First-principles data

According to DFT (PBE), TiSiGe2 (P-4m2) has a frequency of the highest optical mode at Γ in the computed cell of 320.2 cm-1.
According to DFT (PBE), CoNiCu (P3m1) has a DOS within ~0.4 eV of EF of 1.048 states/eV per atom, a DOS spin polarization near EF of -62.59 % and a largest atomic spin magnetic moment of 1.633 Bohr magnetons.